DFT results

formula  case  functional  remark  thermochemical threshold energy at 0 K [eV]
SiCl(OH)2⁻ + OH channel of dissociative attachment to SiCl(OH)3 in the gas phase  -  CCSD(T)//ωB97X-D3(BJ)  not checked against measurements  3.77
gas-phase dissociative ionization e⁻ + Cu(NMe2)2 → Cu(NMe2)⁺ + NMe2 + 2 e⁻  -  PBE0-D3(BJ)//ωB97X-D3(BJ)  not checked against measurements; a structure keeps a stray imaginary mode  9.31
the gas-phase dissociative electron attachment e⁻ + 4-ClC6H4NH2 → C6H4Cl (SMILES Clc1cc[c]cc1) + NH2⁻  parent molecule: 4-chloroaniline  CCSD(T)//ωB97X-D3(BJ)  not checked against measurements  3.70
gas-phase ion-pair formation e⁻ + ZrCl(OMe)2 → ZrCl(OMe)⁺ + OCH3⁻ + e⁻  -  r2SCAN-D4//ωB97X-D3(BJ)  not checked against measurements  10.05
gas-phase dissociative electron attachment e⁻ + C4F10 → n-C3F7 + CF3⁻  parent molecule: decafluorobutane  ωB97M-V//ωB97X-D3(BJ)  not checked against measurements  2.10
gas-phase ion-pair formation e⁻ + ZnEt(OiPr) → ZnEt⁻ + OiPr⁺ (rearranged) + e⁻  -  ωB97M-V//ωB97X-D3(BJ)  not checked against measurements  8.53
gas-phase dissociative electron attachment e⁻ + Zn(OH)(acac) → Zn(OH) + acac⁻  acac: acetylacetonato  r2SCAN-D4//ωB97X-D3(BJ)  not checked against measurements  1.30
gas-phase dissociative electron attachment e⁻ + Hf(CH2SiMe3)Cl3 → HfCl3⁻ + CH2SiMe3  -  ωB97M-V//ωB97X-D3(BJ)  not checked against measurements  2.25
the gas-phase dissociative ionization e⁻ + SiF(OMe) → Si(OMe)⁺ + F + 2 e⁻  -  PBE0-D3(BJ)//ωB97X-D3(BJ)  not checked against measurements  12.65
In(NH2)2⁻ formation by electron attachment to gas-phase InH(NH2)2 with loss of a neutral hydrogen atom  -  r2SCAN-D4//ωB97X-D3(BJ)  not checked against measurements  1.16
electron-induced loss of a singly charged fluorine cation from gas-phase SiFCl2Br leaving neutral SiCl2Br and 2 free electrons  -  r2SCAN-D4//ωB97X-D3(BJ)  not checked against measurements  23.88
gas-phase dissociative electron attachment e⁻ + InMe2(NHtBu) → InMe(NHtBu) + CH3⁻  -  B2GP-PLYP-D3(BJ)//ωB97X-D3(BJ)  not checked against measurements  2.70
gas-phase Cl⁺ formation via e⁻ + SeCl → Se + Cl⁺ + 2e⁻  -  r2SCAN-D4//ωB97X-D3(BJ)  not checked against measurements  15.88
electron-capture-induced dissociation of vapor-phase Ge(SH) into SH and Ge⁻  -  PBE0-D3(BJ)//ωB97X-D3(BJ)  not checked against measurements  2.07
gas-phase dissociative electron attachment e⁻ + GeCl2(NEt2) → GeCl2⁻ + NEt2  -  r2SCAN-D4//ωB97X-D3(BJ)  not checked against measurements  -0.30
the gas-phase dissociative ionization e⁻ + InMeBr2 → InBr2⁺ + CH3 + 2 e⁻  -  CCSD(T)//ωB97X-D3(BJ)  not checked against measurements  10.43
gas-phase dissociative ionization e⁻ + Ru(cod)(CO)2 → Ru(CO)2 + cod⁺ + 2 e⁻  cod: 1,5-cyclooctadiene  r2SCAN-D4//ωB97X-D3(BJ)  not checked against measurements  11.14
electron-induced loss of a singly charged bromine cation from gas-phase GaBrI leaving neutral GaI and 2 free electrons  -  r2SCAN-D4//ωB97X-D3(BJ)  not checked against measurements  13.72
F⁻ formation from gaseous CF3OCHF2 by electron-induced ion-pair dissociation, leaving CF3OCHF⁺  parent molecule: difluoromethyl trifluoromethyl ether  PBE0-D3(BJ)//ωB97X-D3(BJ)  not checked against measurements  9.85
the gas-phase ion-pair formation e⁻ + FeO(OH)2 → FeO(OH)⁺ + OH⁻ + e⁻  -  PBE0-D3(BJ)//ωB97X-D3(BJ)  not checked against measurements  10.92
gas-phase dissociative ionization e⁻ + ZnMe(O2CH) → ZnMe⁺ + O2CH + 2 e⁻  -  ωB97M-V//ωB97X-D3(BJ)  not checked against measurements  11.93
electron-attachment-induced cleavage of vapor-phase MoHF into neutral MoF and the atomic hydrogen anion  -  CCSD(T)//ωB97X-D3(BJ)  not checked against measurements  1.84
gas-phase ion-pair formation e⁻ + ScEtCl2 → ScCl2⁻ + C2H5⁺ + e⁻  -  CCSD(T)//ωB97X-D3(BJ)  not checked against measurements; spin-contaminated  9.57
reaction Pt(CO)2(PF3)(g) + e⁻ → Pt(CO)2(g) + PF3⁻(g)  -  r2SCAN-D4//ωB97X-D3(BJ)  not checked against measurements  1.37